Calculated properties

formula, symmetry, system, theory, "longitudinal modulus, as AMSET was given it [GPa]"
Mg2HgS3, Fdd2, -, strained cells' stresses (r²SCAN+rVV10), 85
Sc₂TeS₂, Immm, -, strained cells' stresses (r²SCAN+rVV10), 103
Nb₂Te₉, P-1, -, strained cells' stresses (r²SCAN+rVV10), 32
Ag₂Ga₂TeSe₃, C2, -, strained cells' stresses (r²SCAN), 77
BaGe2O5, Cmce, -, strained cells' stresses (r²SCAN), 197
Ca₆Sn₂NF, Fm-3m, -, strained cells' stresses (r²SCAN), 108
wurtz-stannite Cu₂MgSiSe₄, -, -, strained cells' stresses (r²SCAN+rVV10), 101
Be₂SnSiSb₄, I-4, -, strained cells' stresses (r²SCAN), 108
Cu₄CdZnSn₂S₈, P-42m, -, strained cells' stresses (r²SCAN), 112
Al₂SiTe, I-42d, "temperature: 600, carriers: electrons, doping: 19", strained cells' stresses (r²SCAN+rVV10), 103
CsAl(SeO₄)₂, P-3, -, strained cells' stresses (r²SCAN), 64
Ba₂YInTe₅, Cmc2₁, -, strained cells' stresses (r²SCAN), 52